Simulation summary

ScS₂ (space group #62) by r²SCAN+rVV10 => atomic volume 21.5 Å³/atom
CoCO3 (space group R-3c) by r²SCAN => B_0 136 GPa; vs measured: bulk modulus = 125 GPa